Calculated properties

An In atom (neighbours O at 2.06, 2.08, 2.16, 2.16 and 2.23 Å; nearest metal In at 3.21 Å; 4.41 Å from the defect) at an O vacancy (charge +1; the missing O was bonded to 1 In and 2 Zn; nearest metals Zn at 2.0 Å, In at 2.2 Å, Zn at 2.9 Å, Ga at 3.1 Å and Ga at 3.3 Å) in amorphous InGaZnO4 with a low mass density of 5.24 g cm⁻³ was studied in LAK on r²SCAN geometries (remark: a learned potential made the glass; it may ionize in a larger cell; this form is never the stable one in HSE06), where its l = 0 component of the spin population in the atom's PAW augmentation sphere equals 0.007 electrons, its p-orbital spin population in the atom's PAW sphere equals 0.000 electrons and its on-site d spin population (PAW sphere) equals 0.000 electrons.